First-principles data

- LuAlO3 [Pnma]: hybrid DFT (HSE06) computed band gap 7.7 eV
- cesium zirconate [Cmcm, no. 63]: DD-RSH-CAM with spin-orbit coupling computed band gap 7.2 eV
- Tb2Cd7 [P-3m1]: DFT (r2SCAN) (remark: 4f levels left out) computed band gap 0.0 eV
- MgZn2(AsO4)2 [P21/c, no. 14]: hybrid DFT (HSE06) computed band gap 4.9 eV